Simulation summary

V_O + F near the interface of a-HfO2 on a-In2O3, 0.6 Å into the a-In2O3 from interface 1 by r2SCAN (remark: one site in one model; shallow levels aren't counted) → stable charge state q for any EF in the a-In2O3 gap 1 e